DFT results

With r2SCAN, we obtain for AgMgSc$_2$ (Cmcm, orthorhombic) a mass per unit volume of 4.317 g/cc, a ⟨d$_{NN}$⟩ of 2.940 angstrom, a lattice constant a of 6.968 angstrom, a b-axis lattice constant of 10.04 angstrom, a c-axis length of 4.882 angstrom and a mean distance between the magnesium site and the 14 closest atoms of 3.218 angstrom.
Calculations on Al$_5$Ru$_2$Ti (Cm, monoclinic) with r2SCAN yield a mass per unit volume of 5.359 g/cc, a ⟨d$_{NN}$⟩ of 2.596 angstrom, a lattice constant a of 19.18 angstrom, a b-axis lattice constant of 2.900 angstrom, a c-axis length of 4.334 angstrom and a lattice parameter β (conventional cell) of 98.28 degrees.